We ran DFT-r2SCAN on Bi on Ga's site in β-Ga2O3 (C2/m) (octahedral Ga site, neutral) and found that its displacement of Bi from the lattice site is 0.17 Å.
We ran DFT-r2SCAN on P$_\text{i}$ diffusion in titanium aluminum carbide Ti$_{2}$AlC (P6$_{3}$/mmc, No. 194) (remark: not checked against measurements) and found that its migration barrier for diffusion within the (001) plane (without zero-point energy) is 0.43 eV and its migration barrier for diffusion within the (001) plane (with zero-point energy) is 0.41 eV.
We ran RPBE//r2SCAN+rVV10 on the ligand transfer F* + Hacac → acac* + HF, which hands acac to a top Sc atom (originally bonded to 6 F) on ScF$_{3}$ (100) facet at its site of sixfold coordination (1.62 nm² slab cell) (remark: r2SCAN+rVV10 missed its lab check on barriers; a higher saddle may lie on the way; a lower path may exist; the barrier may be largely the molecule's release from another site; the saddle covers only part of the step) and found that its activation barrier (from the adsorbed state) is 1.18 eV, its transition-state energy (relative to the separated reactants) is 0.45 eV and its reverse barrier (from the adsorbed products) is 0.39 eV.
We ran ωB97X-D3(BJ) on the gas-phase reaction Hf(N(CH3)2)4 + C6H5OH → Hf(OC6H5)(N(CH3)2)3 + HN(CH3)2 (second reactant: a molecular model of a phenolic hydroxyl; surface modeled: an oxidised carbon mask, or a resist) and found that its Hf-O distance (new bond in the first product) is 2.00 Å, its Hf-O Mayer bond order (new bond in the first product) is 0.91, its Hirshfeld charge on the Hf in the first product is 0.73 e, its H-N distance (new bond in the second product) is 1.01 Å and its H-N Mayer bond order (new bond in the second product) is 0.98.